Computed values

Crystal & Symmetry & Functional & Remark & Result \\
\hline
La4Pd3Ga & Pmm2, No. 25 & r2SCAN & metallic, and in good metals electrons carry most of the heat & Pugh ratio (K/G) 3.87; compressional wave velocity 3.37 km s⁻¹; transverse elastic wave velocity v_t 1.48 km s⁻¹; average elastic wave velocity v_m 1.67 km s⁻¹; θ_Debye 167 K; minimal lattice thermal conductivity (k_min) 0.40 W/(m·K) \\
CsRb2Sb2Cl9 & P-3m1, No. 164 & HSE06 & - & calculated smallest direct band-gap energy E_g,dir 2.93 eV; calculated SOC-corrected band gap 2.55 eV; calculated direct band gap with SOC 2.74 eV \\
Ti5Pd6Al & Immm, No. 71 & r2SCAN & - & electric field gradient V_zz at Al 0.85 ×10²¹ V/m²; asymmetry parameter of the electric field gradient at Al 0.85; magnitude of the Al quadrupole coupling constant 3.00 MHz; highest ν_NQR(Al) 0.814 MHz \\
Rb2AgBaCl5 & Cmc2_1, No. 36 & r²SCAN+rVV10 & - & electron effective mass along the a axis 0.38 m₀; effective electron mass in the c direction 0.49 m₀; electron effective mass along the b axis 0.61 m₀ \\